Calculated properties

free-standing single layer of 1T-PtSe₂ with one adsorbed sulfur atom by r2SCAN+rVV10 (remark: depends on the cell's size; not checked against measurements) => E_form of the neutral defect relative to bulk α-S 0.53 eV
Ca on Mo's site in free-standing monolayer 2H-MoS2 by HSE06 (remark: a lower bound, as the guest's own compounds aren't counted; not checked against measurements) => formation energy of the neutral defect under Mo-rich conditions, with μ_Ca referenced to fcc Ca 3.78 eV, formation energy of the neutral defect under S-rich conditions, with μ_Ca referenced to fcc Ca 0.85 eV
an adatom of Cl on free-standing monolayer WSe2 (2H) under 2% biaxial compression by r2SCAN+rVV10 (remark: not checked against measurements) => ΔHf(q = 0) vs Cl₂ gas 0.33 eV
Ni substituting for S in free-standing monolayer 1T-SnS₂ by r2SCAN+rVV10 (remark: the same atoms are lower as another defect; a lower bound, as the guest's own compounds aren't counted; not checked against measurements) => formation energy of the neutral defect under Sn-rich conditions, with μ_Ni referenced to fcc Ni 2.16 eV, formation energy of the neutral defect under S-rich conditions, with μ_Ni referenced to fcc Ni 2.85 eV
vanadium on Mo's site beside O on Se's site in free-standing monolayer 2H-MoSe2 by rev-vdW-DF2 (remark: not checked against measurements) => formation energy when neutral (from bcc V, O2 gas, bcc Mo and solid Se) -1.62 eV
single Al atom adsorbed on free-standing puckered SnS monolayer by HSE06 (remark: not checked against measurements) => formation energy of the neutral defect relative to bulk fcc Al 1.84 eV